{"compound": "C20H24N2O6", "space_group": "P-1, triclinic", "method": "HSE06", "calculated bandgap energy [eV]": 2.86}
{"compound": "V6NiRu", "space_group": "Pm-3, cubic", "method": "r2SCAN", "V 3d PDOS at E_F (states/eV/V atom)": 0.70, "Ni 3d PDOS at E_F (states/eV/Ni atom)": 0.71, "Ru 4d PDOS at E_F (states/eV/Ru atom)": 0.16}
{"compound": "Na5Ce3Se8", "space_group": "R-3m, rhombohedral", "method": "r²SCAN+rVV10", "calculated energy gap for the semiconducting spin direction [eV]": 1.48}
{"compound": "Sc2Zn3In", "space_group": "Fmmm, orthorhombic", "method": "r2SCAN", "Sc 3d PDOS at E_F (states/eV/Sc atom)": 0.99, "Zn 3d PDOS at E_F (states/eV/Zn atom)": 0.013, "In 5s PDOS at E_F (states/eV/In atom)": 0.008, "In 5p PDOS at E_F (states/eV/In atom)": 0.33}